hybrid DFT (HSE06) gives the CaO₄Sb₂(100) surface (C2/m, no. 12) (Sb termination above SbO₂, from the bulk band edges) a conduction band minimum below the vacuum level of 1.87 eV.
hybrid DFT (HSE06) gives the AlLa₃MgS₇(10-10) surface (P6₃, no. 173) (half a layer of Mg termination above S, from the bulk band edges) an ionisation energy of 5.43 eV.
DFT (r2SCAN) predicts that the FeIr₃(110) surface (Pm-3m, no. 221) (2 Ir termination above FeIr) has a work function φ of 4.83 eV.
DFT (r2SCAN) predicts that the CeCsF₅(010) surface (P2₁/c, no. 14) (2 Cs termination above 4 F, from the bulk band edges) has an ionisation energy of 6.92 eV.
hybrid DFT (HSE06) gives Sb at the Ge position in CdCu₂GeSTe₃ (Cm, no. 8) a donor level (0/+1) above Ev of 0.59 eV and a donor level (0/+1) below Ec of 0.16 eV.
DFT (r2SCAN) predicts that the Ca₅Ir₃O₁₂(10-10) surface (P-62m, no. 189) (O termination above O and CaIr) has a specific surface energy of 0.97 J/m2.
DFT (r2SCAN) gives the GeTiY(101) surface (P4/nmm, no. 129) (half a layer of Ge termination above Ti) a sphere-integrated magnetisation of the outermost titanium atoms of 0.62 Bohr magnetons.
DFT (r2SCAN) gives the potassium molybdate(100) surface (C2/m, no. 12) (K termination above O, 2 O, K and MoO) a specific surface energy of 0.28 J/m2.
hybrid DFT (HSE06) gives the (110) surface of Ca3Ni2O7 (Cmc21) (ending in O (out of CaO) over Ca (out of CaO) and O, from the bulk band edges) an ionisation energy of 6.75 eV.
DFT (r2SCAN) gives a random alloy of MgAlRhO4 (Fd-3m) an average Al–O nearest-neighbor distance of 1.93 Å and an average Rh–O nearest-neighbor distance of 2.05 Å.
r²SCAN+rVV10 with HSE06 band edges predicts that Ni at the In position in chalcopyrite silver indium telluride (at the defect's most favorable μ limit) has an E_form at the VBM (q = +2) of 1.65 eV, an E_form at the VBM (q = +1) of 1.22 eV, an E_form at the VBM (q = 0) of 1.05 eV, an E_form at the VBM (q = -1) of 1.43 eV and an E_form at the VBM (q = -2) of 2.71 eV.
DFT (r2SCAN) predicts that the Fe₆Ge₆Sc(10-11) surface (P6/mmm, no. 191) (2 Ge termination above 3 Fe) has a specific surface energy of 1.46 J/m2.